When (C5H5)Hf[N(CH3)2]3 adsorbed on a bare W(110) slab (intact molecule, surface coverage 0.88 nm^-2) is calculated with vdW-DF2 (remark: partly dissociated, with a bond stretched by over 18%), the shortest interfacial Hf-W bond, adsorbate Hf to substrate W is 3.13 Å.